DFT results

Formula  Symmetry  Case  Method  Remark  ω_max(Γ) [1/cm]
orthorhombic CaMgAgAuZn  C222₁, No. 20  -  DFT (PBEsol)  without LO-TO splitting  255
cubic TiCu₂Al  Fm3̄m, No. 225  -1% biaxial strain in the (110) plane  DFT (r2SCAN)  without LO-TO splitting  312
trigonal BiAgSeS  P3m1, No. 156  -  DFT (PBEsol)  without LO-TO splitting  287
trigonal Hf₂SnSSe₅  P3m1, No. 156  +0.8% uniaxial strain along [11-20]  r²SCAN+D3(BJ)  without LO-TO splitting  299